Q: What does r2SCAN+U give for FrZnMnF6 (Imma)?
A: The theoretical band-gap energy is 1.74 eV.

Task: estimate the HSE06 hybrid DFT result for AgH2Cl4 (No. 2).
Answer: theoretical band-gap energy 1.63 eV

Task: estimate the r2SCAN meta-GGA result for YInGe2 (yttrium indium germanide) (No. 123).
Answer: theoretical band-gap energy 0.00 eV

Q: What does HSE06 hybrid DFT give for ordered Mg0.25Hg0.75Cl2 (No. 166)?
A: The theoretical band-gap energy is 3.39 eV.

Task: estimate the r2SCAN+rVV10 result for USbS4 (C2/m).
Answer: theoretical band-gap energy 0.82 eV

Q: What does HSE06 hybrid DFT give for TlTiVF6 (C2/c)?
A: The theoretical band-gap energy is 2.81 eV.

Q: What does HSE06 hybrid DFT give for Cs2AsBr5 (No. 107)?
A: The theoretical band-gap energy is 3.34 eV.

Task: estimate the HSE06 hybrid DFT result for LaGaPoO6 (No. 163).
Answer: theoretical band-gap energy 3.43 eV